crystal; space group; case; functional; remark; phononic thermal conductivity k_ph at 200 K [W/m·K]; phononic thermal conductivity k_ph at 400 K [W/m·K]; phononic thermal conductivity k_ph at 600 K [W/m·K]
4H-SiC; P63mc; Ir on Si's site, 4H polytype, hexagonal (h) Si site, charge +1, no free-carrier scattering, 1e20 defects/cm³, averaged over directions; r2SCAN + T-matrix and Boltzmann transport; "this method missed its lab check on dopants that give free carriers; the defect's scattering is probably a little low"; 186; 112; 82.6